Calculations on gaseous Rh(NMe2) (name: (dimethylamido)rhodium) with r2SCAN-D4//ωB97X-D3(BJ) (remark: not checked against measurements; a ground state's spin is unsure) yield an adiabatic ionization potential of 6.71 eV.